optPBE-vdW run on Be2Zn3SSe4 (I-4m2) finished: lowest zone-center optical phonon frequency (negative if imaginary) = 50.09 cm⁻¹
GAM run on TaNb3P8 (P1), (001) plane strained biaxially by +2.4% (remark: doubtful: it relaxed to a cell whose proportions differ from the given one's by over 8%) finished: calculated E_gap = 0.00 eV
r2SCAN+rVV10 run on AuCuBi2O2S2 (P-4m2) finished: calculated E_gap = 0.54 eV
r2SCAN run on MgV2S4 (Fd-3m), spins parallel finished: magnetic moment = 0.57 Bohr magnetons per atom
PBEsol run on Cd2Hg4S3Se3 (P3m1) finished: bulk modulus B = 55 GPa
GLLB-SC run on Mg2Zn4Se5Te (Cm), (100) plane strained biaxially by +1% finished: calculated E_gap = 1.95 eV
HSE06 run on PbMn4Se2Te3 (I-4m2) finished: calculated E_gap = 1.20 eV
HSE12 run on GaSiO3 (P-31m) finished: electron effective mass m* = 0.40 m_0